{"compound": "LuF3", "space_group": "No. 165", "method": "DFT (PBEsol)", "calculated band gap [eV]": 8.0}
{"compound": "M'-TaLuO4", "space_group": "No. 13", "system": "+1% biaxial strain in the (001) plane", "method": "HSE06@PBE", "calculated band gap [eV]": 6.0}
{"compound": "HfSn3O8", "space_group": "Pmmm", "system": "+1.5% shear strain between [100] and [001]", "method": "HSE06@PBE", "calculated band gap [eV]": 3.0}
{"compound": "ordered Mg0.5Cd0.5S0.5Se0.5", "space_group": "No. 25", "system": "-0.5% uniaxial strain along [010]", "method": "LAK", "calculated band gap [eV]": 2.6}